{"compound": "a-In-Zn-O (cation ratio In:Zn = 5:1)", "system": "In atom (neighbours O at 2.12, 2.15, 2.20, 2.21 and 2.30 Å; nearest metal In at 3.16 Å; 3.34 Å from the defect) at an O vacancy (charge +2; the missing O was bonded to 3 In; nearest metals In at 2.0 Å, In at 2.3 Å, In at 2.7 Å, In at 3.2 Å and In at 3.3 Å)", "method": "r2SCAN ΔSCF", "remark": "not checked against measurements; a learned potential made the glass; without the cell's charged background, about 0.2 eV higher per unit of positive charge", "In 3d XPS binding energy shift vs. the mean over In atoms in the defect-free film [eV]": 0.52}
{"compound": "a-InGaZnO (In:Ga:Zn = 1:1:4)", "system": "In atom (with a share of the trapped electrons; neighbours O at 2.08, 2.15, 2.24, 2.41 and 2.48 Å; nearest metal Ga at 2.58 Å; 1.77 Å from the defect) at an O vacancy holding one H (charge -1; as H on metal; the missing O was bonded to 1 In and 3 Zn; nearest metals Ga at 1.5 Å, In at 1.8 Å, Zn at 2.5 Å, Zn at 2.6 Å and Zn at 3.3 Å)", "method": "LAK ΔSCF on r2SCAN geometries", "remark": "not checked against measurements; a learned potential made the glass; metals trap two of the electrons, and in HSE06 such forms are almost never as stable as charge +1; without the cell's charged background, about 0.2 eV higher per unit of positive charge", "In 3d XPS binding energy shift vs. the mean over In atoms in the defect-free film [eV]": -0.58}
{"compound": "amorphous phase of InGaZnO₄ (270 K/ps quench)", "system": "In atom (neighbours O at 2.10, 2.15, 2.21, 2.26 and 2.29 Å; H at 1.85 Å; nearest metal In at 3.07 Å; 1.85 Å from the defect) at interstitial H (charge -1; as H on metal; nearest metals In at 1.8 Å, In at 1.9 Å, In at 2.6 Å, Zn at 3.2 Å and In at 3.6 Å)", "method": "r2SCAN ΔSCF", "remark": "not checked against measurements; a learned potential made the glass; usually not the lowest form at this charge; without the cell's charged background, about 0.2 eV higher per unit of positive charge", "In 3d XPS binding energy shift vs. the mean over In atoms in the defect-free film [eV]": 0.22}
{"compound": "a-InGaZnO (In:Ga:Zn = 3:1:1)", "system": "In atom (neighbours O at 2.06, 2.17, 2.20 and 2.44 Å; H at 1.75 Å; nearest metal Zn at 3.07 Å; 1.75 Å from the defect) at an O vacancy holding two H (charge 0; as two H on metals; the missing O was bonded to 1 In and 3 Zn; nearest metals Zn at 1.9 Å, Zn at 2.1 Å, In at 2.1 Å, Zn at 2.8 Å and Zn at 3.3 Å)", "method": "LAK ΔSCF on r2SCAN geometries", "remark": "not checked against measurements; a learned potential made the glass", "In 3d XPS binding energy shift vs. the mean over In atoms in the defect-free film [eV]": 0.27}
{"compound": "amorphous In-Ga oxide (In:Ga = 1:1)", "system": "In atom (neighbours O at 2.11, 2.19, 2.22, 2.26, 2.28 and 2.44 Å; nearest metal Ga at 3.13 Å), defect-free, quenched sample 4", "method": "LAK ΔSCF on r2SCAN geometries", "remark": "not checked against measurements; a learned potential made the glass", "In 3d XPS binding energy shift vs. the mean over In atoms in the defect-free film [eV]": 0.55}
{"compound": "non-crystalline HfO₂ layer over a non-crystalline InGaZnO₄ underlayer", "system": "In atom (bonded to 5 O at 2.19 to 2.35 Å and 1 Ga at 2.96 Å; 1.9 Å from the defect's centre; 4.7 Å into the amorphous InGaZnO4 from the interface) at an O vacancy (charge 0; 6.5 Å into the amorphous InGaZnO4 from the interface) in a stack", "method": "HSE06 ΔSCF", "remark": "atoms' shifts narrowly missed their lab check; one small model of the interface", "In 3d core-level shift relative to the same atom in the defect-free structure [eV]": 0.05}
{"compound": "a-InGaZnO (In:Ga:Zn = 1:1:2)", "system": "In atom (with a share of the trapped electrons; neighbours O at 2.10, 2.20 and 2.21 Å; nearest metal In at 2.86 Å; 1.7 Å from the defect) at an O vacancy holding one H (charge -1; as H on metal; the missing O was bonded to 1 In, 1 Ga and 2 Zn; nearest metals In at 1.7 Å, In at 2.1 Å, Zn at 2.2 Å, Ga at 2.7 Å and Zn at 3.2 Å)", "method": "r2SCAN ΔSCF", "remark": "not checked against measurements; a learned potential made the glass; metals trap two of the electrons, and in HSE06 such forms are almost never as stable as charge +1; includes a lasting rearrangement of the glass; without the cell's charged background, about 0.2 eV higher per unit of positive charge", "In 3d XPS binding energy shift vs. the mean over In atoms in the defect-free film [eV]": -0.16}
{"compound": "amorphous In-Ga-Zn oxide (In:Ga:Zn = 1:2:1)", "system": "In atom (with a share of the trapped electrons; neighbours O at 2.09, 2.12 and 2.21 Å; nearest metal Ga at 2.56 Å; 6.19 Å from the defect) at interstitial H (charge -1; as a hydroxyl; nearest metals Zn at 2.3 Å, Ga at 2.4 Å, Zn at 2.9 Å, In at 2.9 Å and Ga at 3.0 Å)", "method": "HSE06 ΔSCF on r2SCAN geometries", "remark": "not checked against measurements; a learned potential made the glass; metals trap two of the electrons, and in HSE06 such forms are almost never as stable as charge +1; includes a lasting rearrangement of the glass; without the cell's charged background, about 0.2 eV higher per unit of positive charge", "In 3d XPS binding energy shift vs. the mean over In atoms in the defect-free film [eV]": -0.14}
{"compound": "a-In-Zn-O (cation ratio In:Zn = 1:1)", "system": "In atom (with a share of the trapped electrons; neighbours O at 2.05, 2.19 and 2.21 Å; nearest metal Zn at 2.64 Å; 4.04 Å from the defect) at interstitial H (charge -1; as a hydroxyl; nearest metals Zn at 2.4 Å, Zn at 2.6 Å, Zn at 2.7 Å, Zn at 2.7 Å and Zn at 2.9 Å)", "method": "r2SCAN ΔSCF", "remark": "not checked against measurements; a learned potential made the glass; it may ionize in a larger cell; metals trap two of the electrons, and in HSE06 such forms are almost never as stable as charge +1; includes a lasting rearrangement of the glass; without the cell's charged background, about 0.2 eV higher per unit of positive charge", "In 3d XPS binding energy shift vs. the mean over In atoms in the defect-free film [eV]": -0.42}
{"compound": "a-InGaZnO (In:Ga:Zn = 4:2:3)", "system": "metal with a share of the trapped electrons at interstitial H (charge -1; with two electrons trapped on metals)", "method": "HSE06 ΔSCF on r2SCAN geometries", "remark": "not checked against measurements; a learned potential made the glass; without the cell's charged background, about 0.2 eV higher per unit of positive charge; most sites may ionize in a larger cell; some sites include a lasting rearrangement of the glass; most sites are probably less stable than at charge +1", "ΔEB(In 3d) relative to the In average in the defect-free film (mean of 28 sites where the atom is In) [eV]": -0.54, "lower end of the range of In 3d binding-energy shifts ΔEb at 28 In sites (zero at the In mean of the film without defects) [eV]": -1.23, "XPS binding-energy shift of In 3d from the indium average in the defect-free film (highest value among 28 sites where the probed atom is In) [eV]": 0.09, "site-averaged In 3d CLS in 3-fold oxygen coordination (8 sites, site BE minus mean In BE in the defect-free film) [eV]": -0.50, "site-averaged In 3d CLS in 4-fold oxygen coordination (15 sites, site BE minus mean In BE in the defect-free film) [eV]": -0.56, "site-averaged In 3d CLS in 5-fold oxygen coordination (5 sites, site BE minus mean In BE in the defect-free film) [eV]": -0.56}
{"compound": "a-InGaZnO (In:Ga:Zn = 5:1:3)", "system": "In atom (neighbours O at 2.05, 2.12 and 2.16 Å; H at 1.71 and 2.39 Å; nearest metal Zn at 2.99 Å; 1.71 Å from the defect) at an O vacancy holding two H (charge 0; as two H on metals; the missing O was bonded to 3 In and 1 Ga; nearest metals Ga at 1.9 Å, In at 2.3 Å, In at 2.3 Å, In at 2.4 Å and In at 3.5 Å)", "method": "r2SCAN ΔSCF", "remark": "not checked against measurements; a learned potential made the glass", "In 3d XPS binding energy shift vs. the mean over In atoms in the defect-free film [eV]": 0.26}
{"compound": "a-InGaZnO (In:Ga:Zn = 2:1:1)", "system": "In atom (neighbours O at 2.05, 2.08, 2.16, 2.22 and 2.25 Å; nearest metal Zn at 3.02 Å; 2.57 Å from the defect) at interstitial H (charge +1; as a hydroxyl; nearest metals In at 2.6 Å, Ga at 2.6 Å, In at 2.6 Å, Ga at 2.6 Å and In at 2.9 Å)", "method": "HSE06 ΔSCF on r2SCAN geometries", "remark": "not checked against measurements; a learned potential made the glass; includes a lasting rearrangement of the glass; without the cell's charged background, about 0.2 eV higher per unit of positive charge", "In 3d XPS binding energy shift vs. the mean over In atoms in the defect-free film [eV]": -0.03}
{"compound": "a-In-Zn-O (cation ratio In:Zn = 2:1)", "system": "nearest metal to an H on metal at interstitial H (charge -1)", "method": "HSE06 ΔSCF on r2SCAN geometries", "remark": "not checked against measurements; a learned potential made the glass; without the cell's charged background, about 0.2 eV higher per unit of positive charge; some sites aren't minima in HSE06; most sites probably have a lower form", "ΔEB(In 3d) relative to the In average in the defect-free film (mean of 4 sites where the atom is In) [eV]": 0.00, "lower end of the range of In 3d binding-energy shifts ΔEb at 4 In sites (zero at the In mean of the film without defects) [eV]": -0.18, "XPS binding-energy shift of In 3d from the indium average in the defect-free film (highest value among 4 sites where the probed atom is In) [eV]": 0.28}
{"compound": "a-InGaZnO (In:Ga:Zn = 2:1:2)", "system": "In atom (with a share of the trapped electrons; neighbours O at 2.15, 2.18 and 2.46 Å; nearest metal In at 2.81 Å; 2.0 Å from the defect) at an O vacancy (charge 0; the missing O was bonded to 2 In and 2 Zn; nearest metals In at 2.0 Å, In at 2.2 Å, Zn at 2.6 Å, Zn at 3.1 Å and In at 3.7 Å)", "method": "r2SCAN ΔSCF", "remark": "not checked against measurements; a learned potential made the glass; it may ionize in a larger cell", "In 3d XPS binding energy shift vs. the mean over In atoms in the defect-free film [eV]": -0.55}
{"compound": "non-crystalline Al₂O₃ layer over a non-crystalline In₃GaZn₂O₈ underlayer", "system": "In atom (bonded to 5 O at 2.06 to 2.31 Å and 1 F at 2.27 Å; bonded to the added F; 6.6 Å into the amorphous In3GaZn2O8 from the interface) at an O vacancy with added 2 F (charge 0; 6.6 Å into the amorphous In3GaZn2O8 from the interface) in a stack", "method": "HSE06 ΔSCF", "remark": "atoms' shifts narrowly missed their lab check; one small model of the interface; includes a wider rearrangement of the stack", "In 3d core-level shift with respect to the mean binding energy in the interior of a-In₃GaZn₂O₈ without the defect [eV]": 0.04}
{"compound": "amorphous HfO2 on amorphous InGa3Zn2O8", "system": "In atom (bonded to 4 O at 2.06 to 2.49 Å and 1 N at 2.17 Å; bonded to the added N; 6.0 Å into the amorphous InGa3Zn2O8 from the interface) at an O vacancy with added N (charge 0; spin moment 1 μB; 6.4 Å into the amorphous InGa3Zn2O8 from the interface) in a stack", "method": "HSE06 ΔSCF", "remark": "atoms' shifts narrowly missed their lab check; one small model of the interface; the mean of any spin-split line", "In 3d core-level shift with respect to the mean binding energy in the interior of a-InGa₃Zn₂O₈ without the defect [eV]": 0.07}